[r2SCAN+rVV10] EtSH adsorbed on bare Ge(111), with adatoms and rest atoms (2×2), associative (non-dissociative) adsorption at 0.60 nm⁻² (remark: a bond of the surface opens): E_def,surf = 0.76 eV, molecular deformation energy on adsorption = 0.05 eV, adsorbate-surface interaction energy E_int at the adsorbed geometry = -1.42 eV, nonlocal dispersion contribution to the adsorption energy = -0.27 eV
[r2SCAN+rVV10] CH4 adsorbed on an α-cristobalite SiO2(101) slab carrying 4.9 OCH3 per nm², associative (non-dissociative) adsorption at 0.61 nm⁻²: E_def,surf = 0.01 eV, molecular deformation energy on adsorption = 0.00 eV, adsorbate-surface interaction energy E_int at the adsorbed geometry = -0.15 eV, nonlocal dispersion contribution to the adsorption energy = -0.10 eV, ΔE_ZPE on adsorption = 0.04 eV, ω_max of the adsorbate (harmonic) = 3146 cm-1
[r2SCAN+rVV10] HfCp2Cl2 adsorbed on bare Ru(0001), associative (non-dissociative) adsorption at 0.99 nm⁻² (remark: partly dissociated, with a bond stretched by over 18%): E_def,surf = 0.26 eV, molecular deformation energy on adsorption = 6.26 eV, adsorbate-surface interaction energy E_int at the adsorbed geometry = -10.04 eV, nonlocal dispersion contribution to the adsorption energy = -1.41 eV
[r2SCAN+rVV10] aniline adsorbed on fluorinated α-Al2O3(0001), with 5.1 terminal F and 5.1 bridging F per nm², associative (non-dissociative) adsorption at 0.73 nm⁻²: E_def,surf = 1.18 eV, molecular deformation energy on adsorption = 0.29 eV, adsorbate-surface interaction energy E_int at the adsorbed geometry = -3.03 eV, nonlocal dispersion contribution to the adsorption energy = -0.38 eV
[r2SCAN+rVV10] CF4/monolayer WSe2, freestanding, associative (non-dissociative) adsorption at 0.66 nm⁻²: E_def,surf = 0.00 eV, molecular deformation energy on adsorption = 0.00 eV, adsorbate-surface interaction energy E_int at the adsorbed geometry = -0.18 eV, nonlocal dispersion contribution to the adsorption energy = -0.14 eV, ΔE_ZPE on adsorption = 0.01 eV, ω_max of the adsorbate (harmonic) = 1238 cm-1
[r2SCAN+rVV10] GeH4 on Si(111) terminated by one Cl atom per surface Si atom, associative (non-dissociative) adsorption at 0.87 nm⁻²: E_def,surf = 0.00 eV, molecular deformation energy on adsorption = 0.00 eV, adsorbate-surface interaction energy E_int at the adsorbed geometry = -0.14 eV, nonlocal dispersion contribution to the adsorption energy = -0.10 eV, ΔE_ZPE on adsorption = 0.02 eV, ω_max of the adsorbate (harmonic) = 2171 cm-1
[r2SCAN+rVV10] PH3 on the pristine TiO2-terminated (001) surface of tetragonal SrTiO3, associative (non-dissociative) adsorption at 0.83 nm⁻² (remark: the real surface's reconstruction is left out): E_def,surf = 0.08 eV, molecular deformation energy on adsorption = 0.05 eV, adsorbate-surface interaction energy E_int at the adsorbed geometry = -0.81 eV, nonlocal dispersion contribution to the adsorption energy = -0.16 eV, ΔE_ZPE on adsorption = 0.08 eV, ω_max of the adsorbate (harmonic) = 2467 cm-1
[r2SCAN+rVV10] Si2H6 on fluorinated β-phase Ga2O3(010) with terminal and bridging F densities of 2.9 and 8.7 nm⁻², associative (non-dissociative) adsorption at 0.73 nm⁻² (remark: the surface is metastable, as it has a lower form; at best metastable, as a reacted form is lower in r2SCAN+rVV10): E_def,surf = 0.19 eV, molecular deformation energy on adsorption = 0.10 eV, adsorbate-surface interaction energy E_int at the adsorbed geometry = -1.22 eV, nonlocal dispersion contribution to the adsorption energy = -0.31 eV
[r2SCAN+rVV10] SiHCl3 adsorbed on bare rutile TiO2(110), coverage 0.87 per nm², intact (remark: at best metastable, as a reacted form is lower in r2SCAN+rVV10): E_def,surf = 0.06 eV, molecular deformation energy on adsorption = 0.03 eV, adsorbate-surface interaction energy E_int at the adsorbed geometry = -0.91 eV, nonlocal dispersion contribution to the adsorption energy = -0.40 eV, ΔE_ZPE on adsorption = 0.02 eV, ω_max of the adsorbate (harmonic) = 2358 cm-1
[r2SCAN+rVV10] SiH2Cl2 adsorbed on GaAs(110), with one OH on each top Ga and one H on each top As, coverage 0.74 per nm², intact (remark: the surface is metastable, as it has a lower form; at best metastable, as a reacted form is lower in r2SCAN+rVV10): E_def,surf = 0.38 eV, molecular deformation energy on adsorption = 1.03 eV, adsorbate-surface interaction energy E_int at the adsorbed geometry = -2.10 eV, nonlocal dispersion contribution to the adsorption energy = -0.30 eV, ΔE_ZPE on adsorption = 0.04 eV, ω_max of the adsorbate (harmonic) = 2258 cm-1
[r2SCAN+rVV10] O2 adsorbed on fluorinated rutile GeO2(110), with 5.6 terminal F and 5.6 bridging F per nm², coverage 0.93 per nm², intact: E_def,surf = 0.00 eV, molecular deformation energy on adsorption = 0.00 eV, adsorbate-surface interaction energy E_int at the adsorbed geometry = -0.13 eV, nonlocal dispersion contribution to the adsorption energy = -0.09 eV, ΔE_ZPE on adsorption = 0.02 eV, ω_max of the adsorbate (harmonic) = 1629 cm-1
[r2SCAN+rVV10] N2H4 on C-type (bixbyite) Y2O3(111) after fluorination to 3.1 bridging F per square nanometre, associative (non-dissociative) adsorption at 0.52 nm⁻²: E_def,surf = 0.14 eV, molecular deformation energy on adsorption = 0.07 eV, adsorbate-surface interaction energy E_int at the adsorbed geometry = -1.63 eV, nonlocal dispersion contribution to the adsorption energy = -0.21 eV, ΔE_ZPE on adsorption = 0.08 eV, ω_max of the adsorbate (harmonic) = 3521 cm-1
[r2SCAN+rVV10] SiHCl3 adsorbed on GaN(0001), with NH2 on three in four of the top Ga atoms and NH3 on the rest, coverage 0.95 per nm², intact (remark: the slab has an unscreened polarization field): E_def,surf = 0.00 eV, molecular deformation energy on adsorption = 0.00 eV, adsorbate-surface interaction energy E_int at the adsorbed geometry = -0.40 eV, nonlocal dispersion contribution to the adsorption energy = -0.27 eV, ΔE_ZPE on adsorption = 0.01 eV, ω_max of the adsorbate (harmonic) = 2301 cm-1
[r2SCAN+rVV10] MoF6 adsorbed on fluorinated rutile SnO2(110), with 4.7 terminal F and 4.7 bridging F per nm², coverage 0.78 per nm², intact: E_def,surf = 0.01 eV, molecular deformation energy on adsorption = 0.01 eV, adsorbate-surface interaction energy E_int at the adsorbed geometry = -0.41 eV, nonlocal dispersion contribution to the adsorption energy = -0.26 eV
[r2SCAN+rVV10] Ru(EtCp)2 adsorbed on hydroxylated bixbyite In2O3(111), with 3.4 bridging OH per nm², associative (non-dissociative) adsorption at 0.56 nm⁻²: E_def,surf = 0.05 eV, molecular deformation energy on adsorption = 0.02 eV, adsorbate-surface interaction energy E_int at the adsorbed geometry = -1.30 eV, nonlocal dispersion contribution to the adsorption energy = -0.73 eV
[r2SCAN+rVV10] Mo(C6H6)2 adsorbed at the bare (110) facet of RuO2, associative (non-dissociative) adsorption at 0.85 nm⁻² (remark: partly dissociated, with a bond stretched by over 18%; the slab's magnetism is unchecked; the slab's magnetism is probably much exaggerated; at best metastable, as a reacted form is lower in r2SCAN+rVV10): E_def,surf = 2.04 eV, adsorbate-surface interaction energy E_int at the adsorbed geometry = -10.68 eV, nonlocal dispersion contribution to the adsorption energy = -0.83 eV